rhombohedral KCe₂FeO₆ (R3̄) | PBEsol (remark: doubtful) | net spin moment: 0.5 Bohr magnetons per atom
cubic Ca₆TiS₈ (Fm3̄m) | PET-OMat-S (machine-learned potential) | lowest optical phonon frequency at Γ (imaginary shown as negative): 102.7 cm⁻¹ | average κ_L at 300 K: 4.554 W/mK | directionally averaged lattice thermal conductivity at 300 K without isotope scattering: 4.595 W/mK
tetragonal MgIn₂S₄ (I4̄2m) | LDA | calculated band-gap energy: 1.5 eV
monoclinic Sr₂HfPtO₆ (C2/m) | WC | calculated smallest valence-to-conduction band gap at the same k-point: 1.796 eV